{"formula": "aqueous [Cr(H3SiO4)2(H2O)4]⁺", "case": "octahedral, quartet, ligand bound by 2 O, protonated at O ×6; ligand, in any protonation state: silicate", "xc": "B3LYP-D4/C-PCM with 12 explicit outer waters", "average distance between Cr and the ligand's coordinating O [angstrom]": 1.917, "mean bond length ⟨Cr–O_w⟩ [angstrom]": 2.046, "number of solute–H···OH₂ hydrogen bonds to the outer waters": 10, "number of hydrogen bonds donated to the solute by outer-shell water molecules": 5}